Computed values

Compound	Case	Functional	Shortest bond from adsorbate C to surface Ge [Å]	Largest change in C-O bond length on adsorption [Å]
CO on a clean germanium (100) surface, p(2×2) reconstruction with asymmetric (buckled) dimers	coverage 0.78 per nm², intact	r2SCAN+rVV10	1.96	0.011